DFT results

[r²SCAN] HfTaCAs in P-6m2, hexagonal: bare intraband plasma frequency ħω_p = 2.44 eV, lowest of the three principal unscreened plasma energies = 2.21 eV, lowest plasmon energy ħω_pl = 21.26 eV, plasmonic FOM (−Re ε/Im ε) at 633 nm = 0.07, solar absorptivity of the opaque material = 45 %, visible light transmittance of a 10 nm film = 27 %